Relaxed structures from a DFT study of these cases:
- interstitial N in Pd2Al3 (P-3m1)
- interstitial N next to a vacancy of Al in Pd2Al3 (P-3m1)
- off-center N on Pd's site in Pd2Al3 (P-3m1)
- N at a vacancy of Pd near Pd on Al's site in Pd2Al3 (P-3m1)

They can include metastable forms and reference structures, such as a clean host or a free molecule. Learned potentials proposed many of the starting structures, and made any amorphous part.

A periodic cell (Al107NPd72), relaxed in r2SCAN:
180
Lattice="0 0 -15.4877 12.6541 7.3058 -5.1626 0 -14.6116 -5.1626" pbc="T T T"
Al 8.46 -9.718 -23.98
Al 10.618 -5.839 -23.858
Al 12.475 -2.623 -23.858
Al 10.551 -8.472 -22.481
Pd 4.238 -9.746 -21.474
Pd 8.442 -9.728 -21.46
Pd 8.432 -2.433 -21.458
Pd 6.302 -6.095 -21.447
Pd 10.451 -6.137 -21.39
Pd 12.649 -2.33 -21.39
Pd 10.539 1.243 -21.447
Al 10.576 -3.671 -20.767
Al 12.641 -7.25 -20.749
Al 4.188 -7.329 -20.627
Al 8.412 -7.31 -20.61
Al 6.319 -3.655 -20.642
Al 8.434 0.008 -20.642
Al 12.645 0.023 -20.61
Al 10.55 3.69 -20.627
Pd 12.641 -4.863 -19.859
Pd 6.314 -8.529 -19.833
Pd 8.422 -4.854 -19.823
Pd 10.524 -1.213 -19.823
Pd 12.652 2.45 -19.833
Al 4.211 -9.749 -18.819
Al 2.101 -6.12 -18.817
Al 6.326 -6.086 -18.816
Al 10.552 -6.078 -18.814
Al 4.225 -2.447 -18.83
Al 8.442 -2.439 -18.816
Al 12.649 -2.447 -18.814
Al 6.34 1.217 -18.83
Al 10.543 1.218 -18.816
Al 2.067 -8.554 -17.319
Al 6.318 -8.528 -17.315
Al 10.545 -8.52 -17.313
Al 4.209 -4.886 -17.318
Al 8.439 -4.871 -17.308
Al 6.339 -1.225 -17.318
Al 10.547 -1.221 -17.308
Al 8.445 2.451 -17.318
Pd 2.19 1.171 -16.364
Pd 4.207 -9.745 -16.297
Pd 8.434 -9.737 -16.297
Pd 2.101 -6.1 -16.297
Pd 6.328 -6.09 -16.294
Pd 10.548 -6.087 -16.297
Pd 0.014 -2.45 -16.311
Pd 4.239 -2.457 -16.307
Pd 8.442 -2.439 -16.286
Pd 6.357 1.211 -16.307
Pd 10.547 1.218 -16.294
Pd 12.652 4.882 -16.297
Al 2.054 -10.975 -15.587
Al 6.318 -10.957 -15.493
Al 4.215 -7.312 -15.49
Al 8.439 -7.304 -15.493
Al 2.116 -3.666 -15.492
Al 6.337 -3.66 -15.478
Al 10.55 -3.656 -15.487
Al 4.243 -0.015 -15.508
Al 8.448 -0.005 -15.478
Al 6.342 3.654 -15.492
Al 10.549 3.659 -15.49
Pd 4.207 -12.165 -14.683
Pd 2.124 -8.519 -14.659
Pd 6.33 -8.525 -14.677
Pd 4.22 -4.875 -14.679
Pd 8.442 -4.875 -14.661
Pd 2.128 -1.24 -14.69
Pd 6.338 -1.224 -14.672
Pd 10.552 -1.22 -14.661
Pd 4.247 2.43 -14.69
Pd 8.441 2.436 -14.679
Pd 10.549 6.073 -14.659
Al 2.088 -13.382 -13.688
Al 4.21 -9.742 -13.662
Al 8.435 -9.733 -13.656
Al 2.109 -6.089 -13.657
Al 6.329 -6.091 -13.656
Al 10.551 -6.091 -13.655
Al 0.003 -2.425 -13.657
Al 4.223 -2.436 -13.66
Al 2.156 1.19 -13.666
Al 6.33 1.214 -13.66
Al 10.548 1.217 -13.656
Al 8.437 4.871 -13.657
Al 12.651 4.878 -13.662
Al 8.443 -2.439 -13.64
Al 0.002 -12.177 -12.178
Al 4.211 -12.177 -12.167
Al 2.106 -8.526 -12.15
Al 6.319 -8.518 -12.155
Al -0.001 -4.86 -12.153
Al 4.211 -4.872 -12.155
Al 12.649 -4.868 -12.208
Al 2.109 -1.212 -12.164
Al 4.214 2.433 -12.164
Al 8.434 2.442 -12.155
Al 12.645 2.439 -12.155
Al 8.454 -4.868 -12.132
Al 6.337 -1.223 -12.147
Al 10.552 -1.234 -12.132
Pd 2.141 1.199 -11.157
Pd 0 -9.744 -11.134
Pd 4.219 -9.743 -11.138
Pd 8.444 -9.718 -11.132
Pd 2.105 -6.089 -11.134
Pd 6.305 -6.093 -11.146
Pd 10.542 -6.082 -11.123
Pd 4.214 -2.435 -11.139
Pd 8.445 -2.44 -11.11
Pd 12.647 -2.436 -11.123
Pd 6.325 1.221 -11.139
Pd 10.538 1.239 -11.146
Al 2.112 -10.962 -10.327
Al 6.337 -10.948 -10.326
Al -0.001 -7.309 -10.331
Al 4.214 -7.307 -10.328
Al 8.445 -7.286 -10.305
Al 2.103 -3.646 -10.331
Al 6.312 -3.648 -10.334
Al 4.2 0.01 -10.335
Al 8.425 0.01 -10.334
Al 12.641 -0.017 -10.305
Al 10.544 3.657 -10.328
Al 10.551 -3.656 -10.137
Pd 0.009 -12.182 -9.533
Pd 2.11 -8.526 -9.509
Pd 6.331 -8.518 -9.513
Pd 10.573 -8.479 -9.499
Pd 0.002 -4.872 -9.514
Pd 4.204 -4.868 -9.509
Pd 8.364 -4.887 -9.519
Pd 2.093 -1.214 -9.52
Pd 6.308 -1.207 -9.512
Pd 10.523 -1.147 -9.519
Pd 8.427 2.446 -9.509
Pd 12.651 2.429 -9.513
Pd 10.548 6.089 -9.509
Al 0.005 -9.745 -8.493
Al 4.223 -9.742 -8.501
Al 2.102 -6.092 -8.493
Al 6.301 -6.091 -8.49
N 11.423 -4.16 -8.492
Al 4.205 -2.43 -8.501
Al 8.408 -2.419 -8.485
Al 6.316 1.226 -8.501
Al 10.535 1.241 -8.49
Al 2.115 -8.527 -6.985
Al 6.331 -8.519 -6.991
Al 4.204 -4.878 -6.986
Al 8.38 -4.877 -6.98
Al 2.106 -1.212 -7.005
Al 6.317 -1.212 -6.99
Al 10.523 -1.166 -6.98
Al 12.652 2.43 -6.991
Al 8.436 2.451 -6.986
Al 10.551 6.085 -6.985
Pd 2.092 -6.106 -5.969
Pd 0.002 -2.435 -5.975
Pd 4.213 -2.444 -5.979
Pd 2.112 1.216 -5.992
Pd 6.332 1.227 -5.979
Al 2.165 -10.962 -5.24
Al 2.105 -3.667 -5.164
Al 0.004 -0.001 -5.165
Al 4.221 -0.002 -5.175
Pd 0.228 -12.308 -4.581
Pd 2.112 -1.231 -4.37
Pd 6.326 -1.217 -4.355
Pd 4.231 2.439 -4.37
Pd 2.084 -8.57 -4.336
Pd 4.204 -4.883 -4.349
Pd 8.44 2.453 -4.349
Al 2.131 1.205 -3.364
Al 0.003 -2.439 -3.338
Al 2.144 -1.235 -1.85
Al 4.251 2.414 -1.85
Al 0.031 -0.047 -0.077

A periodic cell (Al108NPd71), relaxed in r2SCAN:
180
Lattice="0 0 -15.4877 12.6541 7.3058 -5.1626 0 -14.6116 -5.1626" pbc="T T T"
N 11.876 -4.421 -24.058
Al 8.469 -9.715 -23.985
Al 10.619 -5.93 -23.964
Al 12.554 -2.579 -23.964
Al 10.553 -8.49 -22.478
Al 12.588 -4.832 -22.396
Pd 4.224 -9.745 -21.471
Pd 8.435 -9.735 -21.462
Pd 6.318 -6.093 -21.459
Pd 8.44 -2.438 -21.466
Pd 10.544 1.228 -21.459
Pd 2.102 -13.39 -21.44
Pd 10.524 -6.111 -21.421
Al 4.19 -7.331 -20.63
Al 8.421 -7.311 -20.63
Al 12.642 -7.309 -20.637
Al 10.53 -3.644 -20.608
Al 12.651 0.016 -20.63
Al 10.553 3.69 -20.63
Pd 4.196 -12.165 -19.846
Pd 6.318 -8.526 -19.837
Pd 8.423 -4.869 -19.831
Pd 12.641 -4.863 -19.82
Pd 10.537 -1.207 -19.831
Pd 12.652 2.444 -19.837
Al 4.208 -9.741 -18.825
Al 2.103 -6.129 -18.822
Al 6.316 -6.092 -18.819
Al 10.536 -6.096 -18.806
Al 4.223 -2.443 -18.829
Al 8.431 -2.432 -18.82
Al 6.336 1.217 -18.829
Al 10.543 1.229 -18.819
Al 12.649 4.879 -18.825
Al 4.236 -12.156 -17.316
Al 2.084 -8.547 -17.316
Al 6.321 -8.528 -17.317
Al 4.207 -4.879 -17.319
Al 8.433 -4.869 -17.312
Al 6.331 -1.22 -17.32
Al 10.542 -1.216 -17.312
Al 8.438 2.449 -17.319
Pd 2.053 -13.361 -16.374
Pd 0.01 -9.711 -16.258
Pd 4.214 -9.74 -16.298
Pd 2.103 -6.09 -16.3
Pd 6.326 -6.089 -16.296
Pd 10.543 -6.09 -16.297
Pd 0.007 -2.439 -16.309
Pd 4.224 -2.441 -16.306
Pd 8.435 -2.435 -16.297
Pd 6.336 1.215 -16.306
Pd 10.545 1.219 -16.296
Pd 12.651 4.873 -16.298
Al 2.106 -10.947 -15.474
Al 4.218 -7.303 -15.487
Al 8.435 -7.31 -15.493
Al 6.33 -3.655 -15.48
Al 10.548 -3.655 -15.488
Al 2.108 -3.648 -15.486
Al 4.233 -0.009 -15.533
Al 8.439 -0.002 -15.48
Al 6.323 3.651 -15.486
Al 10.543 3.652 -15.487
Pd 4.203 -12.183 -14.692
Pd 2.117 -8.512 -14.666
Pd 6.329 -8.528 -14.675
Pd 4.216 -4.865 -14.678
Pd 8.438 -4.873 -14.678
Pd 2.088 -1.204 -14.684
Pd 6.332 -1.221 -14.673
Pd 10.548 -1.218 -14.678
Pd 8.43 2.434 -14.678
Pd 10.539 6.075 -14.666
Al 2.099 -13.388 -13.676
Al 4.22 -9.739 -13.659
Al 2.111 -6.078 -13.657
Al 6.327 -6.088 -13.658
Al 10.561 -6.086 -13.667
Al 4.211 -2.419 -13.664
Al 8.447 -2.441 -13.651
Al 2.25 1.136 -13.681
Al 6.31 1.215 -13.664
Al 10.545 1.217 -13.658
Al 8.428 4.864 -13.657
Al 0.002 -9.729 -13.644
Al 4.213 -12.177 -12.162
Al 2.116 -8.521 -12.151
Al 6.329 -8.517 -12.153
Al 0.001 -4.863 -12.154
Al 4.223 -4.861 -12.154
Al 8.446 -4.867 -12.153
Al 2.1 -1.243 -12.154
Al 10.547 -1.228 -12.153
Al 8.43 2.427 -12.154
Al 12.65 2.43 -12.153
Al 10.546 6.081 -12.151
Al 0.001 -12.177 -12.139
Al 12.63 -4.856 -12.094
Al 6.356 -1.234 -12.147
Pd 10.512 -6.111 -11.169
Pd 0.001 -9.739 -11.135
Pd 4.225 -9.741 -11.139
Pd 8.447 -9.73 -11.13
Pd 2.114 -6.086 -11.136
Pd 6.326 -6.081 -11.135
Pd 8.468 -2.454 -11.129
Pd 4.229 -2.434 -11.137
Pd 6.331 1.208 -11.137
Pd 10.539 1.215 -11.135
Pd 8.436 4.865 -11.136
Al 4.203 0.009 -10.35
Al 2.11 -10.959 -10.321
Al 6.333 -10.954 -10.317
Al 0.003 -7.303 -10.331
Al 4.224 -7.302 -10.322
Al 8.436 -7.3 -10.316
Al 6.347 -3.652 -10.322
Al 2.114 -3.649 -10.322
Al 8.445 -0.018 -10.322
Al 12.649 -0.003 -10.316
Al 6.326 3.647 -10.322
Al 10.545 3.646 -10.322
Al 10.814 -3.808 -10.093
Pd 0.004 -12.179 -9.502
Pd 2.114 -8.52 -9.52
Pd 6.332 -8.521 -9.515
Pd 10.598 -8.446 -9.495
Pd 0.005 -4.87 -9.512
Pd 4.221 -4.865 -9.51
Pd 8.474 -4.866 -9.526
Pd 10.56 -1.253 -9.526
Pd 2.107 -1.201 -9.53
Pd 6.322 -1.215 -9.509
Pd 8.433 2.43 -9.51
Pd 10.545 6.082 -9.52
Al 2.093 -13.385 -8.486
Al 0.006 -9.756 -8.505
Al 4.218 -9.743 -8.499
Al 2.112 -6.083 -8.497
Al 6.344 -6.076 -8.499
Al -0.001 -2.438 -8.497
Al 4.218 -2.432 -8.499
Al 8.449 -2.443 -8.502
Al 6.324 1.216 -8.499
Al 10.543 1.197 -8.499
Al 8.433 4.865 -8.497
Al 2.121 -8.507 -6.998
Al 6.329 -8.52 -6.995
Al 4.217 -4.878 -6.99
Al 8.429 -4.883 -6.988
Al 2.107 -1.213 -7
Al 6.331 -1.22 -6.992
Al 10.552 -1.206 -6.988
Al 8.442 2.44 -6.99
Al 12.652 2.432 -6.995
Al 10.536 6.07 -6.998
Pd 0.003 -9.701 -6.007
Pd 2.105 -6.103 -5.967
Pd 0.004 -2.441 -5.977
Pd 4.212 -2.439 -5.976
Pd 2.111 1.216 -5.982
Pd 6.327 1.225 -5.976
Al -0.001 -14.569 -5.32
Al 2.072 -10.98 -5.32
Al 2.108 -3.66 -5.155
Al 6.322 -3.654 -5.169
Al 0.001 -0.001 -5.159
Al 4.219 -0.001 -5.168
Al 8.435 0.005 -5.169
Pd 0 -4.876 -4.352
Pd 4.212 -4.882 -4.352
Pd 2.11 -1.217 -4.358
Pd 6.328 -1.218 -4.355
Pd 4.218 2.434 -4.358
Pd 8.443 2.447 -4.352
Pd 2.069 -8.608 -4.333
Al 0.001 -2.434 -3.337
Al 2.125 -1.224 -1.84
Al 4.231 2.424 -1.84

A periodic cell (Al108NPd71), relaxed in r2SCAN:
180
Lattice="0 0 -15.4877 12.6541 7.3058 -5.1626 0 -14.6116 -5.1626" pbc="T T T"
Al 10.918 -5.873 -24.051
Al 8.48 -9.711 -23.986
Al 10.562 -8.457 -22.492
Pd 4.239 -9.729 -21.487
Pd 8.435 -9.734 -21.464
Pd 6.332 -6.093 -21.464
Pd 8.441 -2.438 -21.458
Pd 10.552 1.215 -21.464
Pd 10.544 -6.089 -21.44
Al 6.299 -10.967 -20.631
Al 4.197 -7.326 -20.631
Al 8.429 -7.31 -20.637
Al 10.535 -3.647 -20.591
Al 10.552 3.681 -20.631
Pd 4.12 -12.158 -19.835
Pd 6.32 -8.528 -19.839
Pd 8.429 -4.873 -19.835
Pd 10.543 -1.21 -19.835
Al 1.736 -13.179 -18.888
Al 0 -10.172 -18.888
N 0 -12.176 -18.816
Al 4.2 -9.751 -18.823
Al 2.106 -6.141 -18.824
Al 6.319 -6.093 -18.82
Al 10.529 -6.097 -18.799
Al 4.225 -2.445 -18.825
Al 8.429 -2.431 -18.821
Al 6.339 1.216 -18.825
Al 10.545 1.227 -18.82
Al 4.152 -12.195 -17.329
Al 2.06 -8.571 -17.329
Al 6.316 -8.53 -17.317
Al 4.201 -4.874 -17.317
Al 8.429 -4.868 -17.314
Al 6.318 -1.212 -17.315
Al 10.539 -1.213 -17.314
Al 8.43 2.451 -17.317
Al 0 -12.176 -16.991
Pd 0 -9.74 -16.277
Pd 4.213 -9.744 -16.296
Pd 2.102 -6.09 -16.302
Pd 6.319 -6.085 -16.298
Pd 10.535 -6.094 -16.287
Pd 0 -2.46 -16.325
Pd 4.205 -2.429 -16.292
Pd 8.427 -2.43 -16.302
Pd 2.126 1.208 -16.327
Pd 6.315 1.225 -16.292
Pd 10.538 1.223 -16.298
Al 0 -7.297 -15.474
Al 4.212 -7.306 -15.497
Al 8.428 -7.31 -15.493
Al 10.541 -3.651 -15.478
Al 2.102 -3.625 -15.469
Al 6.317 -3.647 -15.479
Al 4.202 0.009 -15.467
Al 8.426 0.006 -15.479
Al 10.542 3.658 -15.497
Al 2.119 -10.953 -15.429
Pd 2.111 -8.516 -14.672
Pd 6.326 -8.524 -14.674
Pd 0 -4.862 -14.676
Pd 4.208 -4.864 -14.676
Pd 8.426 -4.869 -14.684
Pd 6.313 -1.21 -14.683
Pd 10.539 -1.209 -14.684
Pd 2.044 -1.142 -14.672
Pd 8.425 2.44 -14.676
Pd 10.54 6.083 -14.672
Pd 0 -12.176 -14.557
Al 4.225 -9.737 -13.658
Al 2.109 -6.079 -13.658
Al 6.315 -6.089 -13.662
Al 10.551 -6.085 -13.666
Al 0 -2.415 -13.66
Al 4.174 -2.406 -13.661
Al 8.431 -2.432 -13.668
Al 6.279 1.241 -13.661
Al 10.54 1.229 -13.662
Al 8.428 4.866 -13.658
Al 0 -9.723 -13.637
Al 2.115 -8.519 -12.152
Al 6.336 -8.518 -12.152
Al 0 -4.858 -12.154
Al 4.224 -4.855 -12.154
Al 8.408 -4.882 -12.168
Al 2.092 -1.151 -12.167
Al 6.315 -1.211 -12.165
Al 10.541 -1.188 -12.168
Al 8.425 2.422 -12.154
Al 10.544 6.081 -12.152
Al 0 -12.176 -12.091
Pd 10.529 -6.098 -11.164
Pd 8.415 -2.423 -11.162
Pd 0 -9.729 -11.125
Pd 4.227 -9.736 -11.14
Pd 2.116 -6.083 -11.136
Pd 6.339 -6.081 -11.13
Pd 0 -2.43 -11.133
Pd 4.219 -2.429 -11.139
Pd 2.11 1.217 -11.115
Pd 6.322 1.213 -11.139
Pd 10.544 1.203 -11.13
Pd 8.435 4.862 -11.136
Al 10.553 -3.657 -10.583
Al 2.113 -10.956 -10.316
Al 0 -7.297 -10.33
Al 4.228 -7.3 -10.316
Al 8.452 -7.296 -10.304
Al 6.355 -3.661 -10.306
Al 2.112 -3.648 -10.334
Al 0 -0.011 -10.266
Al 4.225 -0.004 -10.312
Al 8.457 -0.02 -10.306
Al 6.324 3.648 -10.334
Al 10.545 3.641 -10.316
Pd 0 -12.176 -9.497
Pd 2.115 -8.515 -9.522
Pd 6.341 -8.515 -9.52
Pd 10.61 -8.448 -9.509
Pd 0 -4.869 -9.511
Pd 4.229 -4.865 -9.513
Pd 8.534 -4.852 -9.509
Pd 10.578 -1.312 -9.509
Pd 2.115 -1.223 -9.51
Pd 6.334 -1.222 -9.514
Pd 4.225 2.433 -9.51
Pd 8.437 2.423 -9.513
Pd 10.541 6.079 -9.522
Al 2.103 -13.391 -8.503
Al 0 -9.747 -8.503
Al 4.224 -9.738 -8.505
Al 2.114 -6.077 -8.499
Al 6.375 -6.065 -8.499
Al 0 -2.444 -8.495
Al 4.226 -2.439 -8.495
Al 8.454 -2.445 -8.498
Al 2.125 1.208 -8.474
Al 6.335 1.213 -8.495
Al 10.548 1.164 -8.499
Al 8.429 4.86 -8.499
Al 2.113 -8.494 -7.006
Al 6.339 -8.517 -7.002
Al 0 -4.881 -6.99
Al 4.229 -4.883 -6.991
Al 8.502 -4.889 -7.004
Al 10.594 -1.266 -7.004
Al 2.11 -1.225 -6.989
Al 6.338 -1.224 -6.992
Al 4.225 2.438 -6.989
Al 8.453 2.432 -6.991
Al 10.521 6.07 -7.006
Al 0 -12.176 -6.94
Pd 0 -9.722 -6.002
Pd 2.11 -6.103 -5.967
Pd 0 -2.445 -5.977
Pd 4.219 -2.444 -5.973
Pd 2.119 1.212 -5.962
Pd 6.335 1.221 -5.973
Pd 8.449 4.877 -5.967
Al 0 -14.602 -5.42
Al 2.101 -10.963 -5.42
Al 2.109 -3.665 -5.154
Al 6.33 -3.658 -5.172
Al 0 -0.005 -5.153
Al 4.226 -0.005 -5.168
Al 8.442 0 -5.172
Al 6.337 3.659 -5.154
Al 0 -7.325 -5.141
Pd 0 -4.887 -4.358
Pd 4.217 -4.883 -4.351
Pd 2.113 -1.227 -4.359
Pd 4.228 2.436 -4.359
Pd 8.446 2.442 -4.351
Pd 2.076 -8.617 -4.347
Pd 6.328 -1.218 -4.349
Al 0 -2.442 -3.342
Al 0 -4.884 -1.84
Al 2.133 -1.236 -1.843
Al 4.246 2.424 -1.843

A periodic cell (Al107NPd72), relaxed in r2SCAN:
180
Lattice="0 0 -15.4877 12.6541 7.3058 -5.1626 0 -14.6116 -5.1626" pbc="T T T"
Al 10.579 -6.081 -23.995
Al 12.628 -2.422 -23.967
Al 10.562 -8.511 -22.482
Pd 4.164 -9.821 -21.477
Pd 8.438 -9.738 -21.469
Pd 6.319 -6.1 -21.457
Pd 10.543 -6.086 -21.454
Pd 8.435 -2.431 -21.454
Pd 10.55 1.222 -21.46
Pd 12.651 -2.425 -21.441
Al 8.431 -7.31 -20.659
Al 10.577 3.68 -20.653
Al 12.652 -7.304 -20.647
Al 6.326 -3.657 -20.643
Al 10.542 -3.65 -20.643
Al 8.441 0.008 -20.639
Al 2.098 -11.003 -20.475
Pd 4.237 -12.163 -19.809
Pd 6.317 -8.54 -19.847
Pd 10.541 -8.52 -19.834
Pd 8.434 -4.876 -19.836
Pd 12.651 -4.868 -19.828
Pd 10.548 -1.214 -19.829
Al 4.229 -9.732 -18.814
Al 2.112 -6.093 -18.819
Al 6.318 -6.095 -18.824
Al 10.548 -6.086 -18.812
Al 4.195 -2.436 -18.82
Al 8.428 -2.428 -18.82
Al 6.343 1.233 -18.825
Al 10.552 1.225 -18.818
Al 8.488 4.9 -18.833
Al 0.009 -12.171 -17.308
Al 4.178 -12.194 -17.318
Al 2.108 -8.534 -17.312
Al 6.332 -8.521 -17.316
Al 4.22 -4.852 -17.316
Al 8.436 -4.867 -17.316
Al 6.309 -1.208 -17.314
Al 10.543 -1.219 -17.309
Al 8.427 2.435 -17.316
Pd 2.095 -13.399 -16.324
Pd 4.221 -9.74 -16.293
Pd 8.443 -9.73 -16.296
Pd 2.115 -6.102 -16.297
Pd 6.328 -6.086 -16.306
Pd 10.562 -6.078 -16.282
Pd 0.034 -2.497 -16.321
Pd 4.203 -2.405 -16.306
Pd 8.436 -2.433 -16.305
Pd 6.299 1.218 -16.286
Pd 10.542 1.213 -16.297
Pd 12.65 4.87 -16.297
Al 3.957 0.148 -15.731
Al 2.106 -10.963 -15.495
Al 6.332 -10.953 -15.484
Al 0.002 -7.298 -15.483
Al 4.223 -7.306 -15.49
Al 8.442 -7.296 -15.487
Al 2.125 -3.676 -15.502
Al 10.557 -3.659 -15.465
Al 6.307 -3.629 -15.501
Al 8.416 0.001 -15.487
Al 12.649 -0.006 -15.486
Al 6.325 3.645 -15.495
Al 10.541 3.653 -15.495
Pd 4.218 -12.174 -14.681
Pd 2.111 -8.526 -14.667
Pd 6.335 -8.518 -14.675
Pd 0.008 -4.878 -14.667
Pd 4.228 -4.874 -14.678
Pd 8.418 -4.851 -14.689
Pd 6.285 -1.193 -14.686
Pd 10.533 -1.222 -14.674
Pd 8.437 2.435 -14.677
Pd 12.65 2.433 -14.677
Pd 2.15 -1.304 -14.625
Al 2.041 1.161 -13.772
Al 4.226 -9.733 -13.66
Al 8.468 -9.721 -13.651
Al 2.111 -6.09 -13.656
Al 6.33 -6.08 -13.658
Al 10.508 -6.08 -13.661
Al 0.008 -2.395 -13.68
Al 4.214 -2.431 -13.66
Al 8.399 -2.413 -13.667
Al 6.308 1.221 -13.66
Al 10.538 1.21 -13.658
Al 8.44 4.868 -13.66
Al 12.649 4.868 -13.663
Al 0.002 -9.745 -13.644
Al 4.227 -12.167 -12.171
Al 6.348 -8.513 -12.153
Al -0.001 -4.861 -12.155
Al 4.216 -4.869 -12.154
Al 8.425 -4.851 -12.154
Al 6.308 -1.204 -12.162
Al 10.556 -1.233 -12.151
Al 8.433 2.438 -12.155
Al 12.652 2.424 -12.157
Al 0.012 -12.182 -12.133
Al 2.116 -8.524 -12.149
Al 12.544 -4.901 -12.089
Al 2.108 -1.208 -12.146
Al 10.549 6.091 -12.149
Pd 0.003 -9.759 -11.116
Pd 4.234 -9.727 -11.146
Pd 2.107 -6.09 -11.134
Pd 6.324 -6.083 -11.133
Pd 10.458 -6.039 -11.141
Pd 4.218 -2.436 -11.129
Pd 8.419 -2.417 -11.14
Pd 6.323 1.225 -11.135
Pd 10.545 1.213 -11.136
Pd 12.648 4.86 -11.145
Al 2.125 -10.956 -10.333
Al 4.225 -7.307 -10.322
Al 8.44 -7.302 -10.308
Al 2.107 -3.655 -10.321
Al 6.322 -3.648 -10.327
Al 10.518 -3.627 -10.303
Al 4.21 0.004 -10.327
Al 8.43 0.009 -10.332
Al 10.551 3.654 -10.322
Pd 4.251 -12.147 -9.56
Pd 2.114 -8.527 -9.515
Pd 6.34 -8.527 -9.51
Pd 10.594 -8.481 -9.514
Pd 4.216 -4.871 -9.511
Pd 8.41 -4.855 -9.496
Pd 12.622 -4.791 -9.468
Pd 2.107 -1.22 -9.515
Pd 6.323 -1.21 -9.512
Pd 10.537 -1.206 -9.508
Pd 8.442 2.443 -9.514
Pd 10.559 6.095 -9.502
Pd 0.055 -12.206 -9.437
Al 4.216 -9.769 -8.497
Al 0.008 -9.748 -8.488
Al 2.11 -6.098 -8.496
Al 6.326 -6.096 -8.49
Al 4.219 -2.434 -8.497
Al 8.427 -2.432 -8.492
Al 2.109 1.218 -8.514
Al 6.335 1.224 -8.499
Al 10.555 1.224 -8.494
Al 2.109 -8.54 -6.991
Al 6.303 -8.55 -6.992
Al 4.219 -4.883 -6.991
Al 8.437 -4.873 -6.986
Al 2.106 -1.225 -7.004
Al 6.333 -1.213 -6.99
Al 10.539 -1.21 -6.982
Al 8.456 2.451 -6.992
Al 10.667 6.15 -6.959
Pd 0.024 -9.761 -5.984
Pd 2.112 -6.103 -5.978
Pd 4.223 -2.442 -5.977
Pd 2.124 1.212 -5.993
Pd 6.347 1.226 -5.981
Pd 8.469 4.887 -5.98
Pd 0.262 -14.44 -5.6
Al 0 -7.324 -5.177
Al 4.21 -7.345 -5.186
Al 2.111 -3.67 -5.183
Al 0.005 -0.009 -5.165
Al 4.235 -0.004 -5.204
Al 6.362 3.671 -5.184
Pd 0.007 -4.883 -4.362
Pd 4.214 -4.881 -4.354
Pd 2.098 -1.244 -4.385
Pd 8.456 2.452 -4.352
Pd 2.103 -8.524 -4.34
Pd 6.321 -1.211 -4.348
Al 2.181 1.185 -3.42
Al 0.035 -2.439 -3.334
Al 0.006 -4.866 -1.831
Al 2.136 -1.024 -1.815
N 2.921 0.791 -1.766
Al 4.165 2.299 -1.85
